* LiHgI<sub>3</sub> (space group C2/m): PET-OMat-S (machine-learned potential) energy of formation -0.76 eV per atom
* TiRuCN (space group I-4m2): SCAN energy of formation -0.37 eV per atom